First-principles data

r2SCAN gives Cu at the Σ3 (111)[1-10] symmetric tilt grain boundary in bcc Mo (1.45 solute atoms per nm²) (remark: this method missed its lab check) a minimum segregation energy over all sites, relative to the most stable bulk Mo site (negative if bound) of -1.09 eV.